We ran G0W0 from r2SCAN (with r2SCAN's spin-orbit coupling added) on barium niobium tungsten oxide (BaNb<sub>2</sub>WO<sub>6</sub>) (P-62m) and found that its theoretical least direct gap by G0W0 with spin-orbit coupling is 2.46 eV and its theoretical excess of the least direct gap over the band gap by G0W0 with spin-orbit coupling is 0.12 eV.